Calculated properties

a-InGaZnO4 at a low density of 4.75 g/cm³, O atom (bonded to 2 In and 1 Ga at 1.85 to 2.12 Å), sample 3, generated by quenching, no defect introduced by LAK on r²SCAN geometries (remark: such values missed their lab check; a learned potential made the glass) => ¹⁷O C_Q 4.44 MHz
amorphous In-Zn oxide (In:Zn = 1:1), O atom (neighbours Zn at 1.95 Å (which has 4 O), Zn at 2.04 Å (4 O), In at 2.21 Å (5 O), In at 2.23 Å (6 O)), defect-free, quenched sample 3 by LAK ΔSCF on r²SCAN geometries (remark: not checked against measurements; a learned potential made the glass) => XPS chemical shift ΔE_b of the O 1s level relative to its mean in the defect-free film -0.16 eV